{"compound": "threefold-coordinated N with a dangling bond (bonded to three Ga) near the Si3N4/GaN(1-100) interface", "system": "0.8 Å into the GaN from interface 1, Fermi level at the VBM of GaN, against H2 molecules", "method": "HSE06", "remark": "one site in one model; not checked against measurements", "formation energy relative to the H-passivated site (q = +1) [eV]": 1.53, "formation energy relative to the H-passivated site (q = -1) [eV]": 4.11}
{"compound": "a Si dangling bond (backed by two O and one Ge) near the interface of SiO2 on Ge(001)", "system": "1.1 Å into the amorphous SiO2 from interface 2, Fermi level at the VBM of Ge, against H2 molecules", "method": "HSE06", "remark": "one site in one model; a nearby site is lower; a lower state of another sort isn't counted; not checked against measurements", "formation energy relative to the H-passivated site (q = 0) [eV]": 1.50}
{"compound": "Ge dangling bond back-bonded to three Ge atoms near the GeO2/Ge(111) interface", "system": "0.8 Å into the Ge from interface 2, Fermi level at the VBM of Ge, against H2 molecules", "method": "HSE06", "remark": "one site in one model; not checked against measurements", "formation energy relative to the H-passivated site (q = +1) [eV]": 1.03, "formation energy relative to the H-passivated site (q = 0) [eV]": 0.83, "formation energy relative to the H-passivated site (q = -1) [eV]": 0.99}